{"formula": "hydrogen at an interstitial site near the junction of monoclinic-phase ZrO2(001) and amorphous SiO2", "case": "0.7 Å into the amorphous SiO2 from interface 1, bonded to 1 O at charge +1, bonded to 1 Si at charge -1", "xc": "r2SCAN meta-GGA", "remark": "one site in one model; one charge is only metastable; its depth differs with its charge; the same calculation in HSE06 missed its lab check", "ε(+1/0) − E_VBM (monoclinic ZrO2) [eV]": 5.42}